DFT results

| formula | case | method | remark | result |
|---|---|---|---|---|
| N2H4(ads) → NH2NH(ads) + H(ads) on Mo(321) at a C6H6 precoverage of 1.2 nm⁻² | lateral cell area: 1.67 nm² | RPBE//rev-vdW-DF2 | - | activation barrier from the adsorbed reactant 0.60 eV; reverse activation barrier from the separately adsorbed products 1.74 eV |
| the reaction (CH3)2NNH2* → N(CH3)2* + NH2* on Ru(0001) precovered with 5.9 CH3 per nm² | 1.02 nm² cell | optB88-vdW//rev-vdW-DF2 | the same calculation in rev-vdW-DF2 missed its lab check on clean surfaces' barriers | activation barrier from the adsorbed reactant 0.42 eV; energy of the transition state less that on the clean surface, both relative to the gas 0.79 eV |